First-principles data

With RPBE, we obtain for ordered SrZr0.5Ti0.5O3 (P4mm, #99) (remark: doubtful: it includes the strain energy of another functional's geometry) an E_form of -2.95 eV per atom.
With PBEsol, we obtain for InKO7P2 (C2, #5) an E_form of -2.20 eV per atom.
Calculations on CdZn4S4Se (R3m) (-0.75% biaxial strain in the (0001) plane) with PBE yield a computed min. direct gap of 1.434 eV.
Calculations on ordered W0.5Mo0.5Si2 (P2, #3) ((010) biaxial strain, ε = +0.8%) with PBEsol yield an E_strain of 2.638 meV atom⁻¹ and a ⟨σ∥⟩ (tension positive) of 4.045 GPa.
With r2SCAN, we obtain for Li4FeTe3O12 (P2) a max. atomic spin moment ms of 4.130 Bohr magnetons.
Calculations on Ta3NbO10 (Pm) with PET-MAD-S 1.6 (machine-learned potential) yield a volume per atom of 18.0 Å³ per atom.
With LDA, we obtain for ordered Pt3Li3ZnSn0.5Ge0.5 (Fmm2, #42) an E_form of -0.49 eV per atom.
With r2SCAN, we obtain for Ga3AlSb4 (P3m1) (+1.5% shear strain between [1-100] and [11-20]) a mean nearest-neighbor separation of 2.653 Å, a smallest first-neighbour distance of aluminum of 2.657 Å and a maximum first-shell bond length around aluminum of 2.686 Å.
Calculations on SbTe4 (P4/mcc, #124) ((001) biaxial strain, ε = +1.6%) with PBEsol yield a lattice constant a of 6.441 Å, a unit cell dimension c of 7.537 Å, a mass per unit volume of 6.714 g/cm³, a mean nearest-neighbor separation of 2.951 Å, a smallest first-neighbour distance of antimony of 3.219 Å and a maximum first-shell bond length around antimony of 3.219 Å.
Calculations on CrCsP2Se7 (C2, #5) with HSEsol yield a computed bandgap energy of 2.06 eV.
With LDA, we obtain for CoNiPt2 (Cmmm, #65) (remark: not the ground state) an E_form of -0.05 eV per atom.
With PBE, we obtain for HfN2Nb (P3m1, #156) (keeping the TiNbN2 lattice) a DOS at the Fermi level of 0.667 states/eV per atom and an average band velocity magnitude at EF of 3.174 10⁵ m/s.
With PBE, we obtain for ordered Sr0.5Ca0.5HfO3 (P4/mmm, #123) a volume per atom of 14.0 Å³ per atom.
With r2SCAN, we obtain for AgC2ZnZr (I-4m2, #119) ((001) biaxial strain, ε = -2.4%) a DOS near EF (about ±0.2 eV) of 0.413 states/eV per atom, an E_strain of 14.13 meV atom⁻¹ and a ⟨σ∥⟩ (tension positive) of -5.182 GPa.
With PBEsol, we obtain for Na2S (P6_3/mmc, #194) a computed min. direct gap of 1.601 eV.
With PBE, we obtain for Ga9Lu2Mn5 (I4/mmm, #139) a lattice constant a of 6.183 Å and a unit cell dimension c of 13.29 Å.